First-principles data

Q: What does ωB97M-V//r²SCAN+rVV10 give for the reaction O-H* + ZrCl4 → O-ZrCl3* + HCl at a full inhibitor layer of butanethiol (bound by BuSH + OH* → C4H9S* + H2O; 3.3 per nm²), less one molecule per cell, on amorphous HfO2 with 6.7×10¹⁴ OH/cm² (cell footprint 1.19 nm²) (remark: not checked against measurements; one patch of a glass that a learned potential made)?
A: The adsorbed-product state energy with respect to the isolated reactants is -0.84 eV.